compound; symmetry; system; method; remark; ΔEf [eV]
CaGa₂As₂O₇; R32, No. 155; neutral interstitial oxygen (Oᵢ), 36-atom host supercell, chemical potentials taken from the elemental phases; DFT (LDA); doubtful: it includes the strain energy of another functional's geometry; -1.2
In₇AlAs₅Sb₃; Pm, No. 6; neutral interstitial indium (Inᵢ), 32-atom host supercell, chemical potentials taken from the elemental phases; hybrid DFT (HSE06); doubtful: it includes the strain energy of another functional's geometry; 2.8
InAl₄As₂Sb₃; Cm, No. 8; neutral indium-on-arsenic antisite (In_As) (site 2 of 2), 30-atom host supercell, chemical potentials taken from the elemental phases; DFT (PBEsol); -; 2.7
Mg₂Cd₅STe₆; Cm, No. 8; neutral magnesium-on-cadmium antisite (Mg_Cd) (site 1 of 5), 28-atom host supercell, chemical potentials taken from the elemental phases; SevenNet-l3i5 (machine-learned potential); -; -1.0
Mg₃Y₃PdCuAl; P3, No. 143; neutral interstitial oxygen atom (Oᵢ), 27-atom host supercell, chemical potentials taken from the elemental phases; hybrid DFT (HSE06); doubtful: it includes the strain energy of another functional's geometry; -4.5
Ba₃MgLa₃Se₈; R3̄m, No. 166; neutral missing barium atom (v_Ba), 30-atom host supercell, chemical potentials taken from the elemental phases; AM05; doubtful: it includes the strain energy of another functional's geometry; 2.7
H₃CuZnO₃Cl; P2₁/m, No. 11; neutral missing oxygen atom (v_O) (site 1 of 2), 36-atom host supercell, chemical potentials taken from the elemental phases; r2SCAN+D3(BJ); -; 3.2
Hf₂TiV₂S₁₀; P3̄m1, No. 164; neutral missing sulfur atom (Va_S) (site 2 of 5), 45-atom host supercell, chemical potentials taken from the elemental phases; DFT (r2SCAN); doubtful: it includes the strain energy of another functional's geometry; 1.9
Cd4Zn3S6Se; R3m; neutral Cd interstitial, 42-atom cell, from the pure elements; PET-OMat-S (machine-learned potential); -; 2.3
Sr₂CaCu₂; P4/mbm, No. 127; neutral strontium-on-calcium antisite (Sr_Ca), 30-atom host supercell, chemical potentials taken from the elemental phases; SG4; doubtful: it includes the strain energy of another functional's geometry; 0.1
ZrPd₁₂Bi₃; P4/mmm, No. 123; neutral missing bismuth atom (v_Bi) (site 2 of 2), 32-atom host supercell, chemical potentials taken from the elemental phases; SevenNet-0 (machine-learned potential); -; 2.0
Au₇Ag₃; P1̄, No. 2; neutral silver-on-gold antisite (Ag_Au) (site 1 of 4), Ag-rich case, periodic cell with 30 atoms; r2SCAN+D4; doubtful: it includes the strain energy of another functional's geometry; -0.2